{"compound": "Hf in place of Al at the 180° domain wall on (11-20) in wurtzite AlN", "system": "the armchair inversion boundary, charge +1, one defect per 107 Å² of wall, wall moving held flat", "method": "PBEsol on r²SCAN+rVV10 geometries", "remark": "not checked against measurements", "domain-wall propagation barrier in the absence of the defect, at equal wall area [eV]": 1.873}
{"compound": "ZrCp(NMe2)3 adsorbed on bare InP(110)", "system": "coverage 0.68 per nm², intact", "method": "r²SCAN+rVV10", "adsorbate net charge from Bader analysis [e]": 0.09, "shift in the local vacuum level above the surface upon adsorption [eV]": -0.92}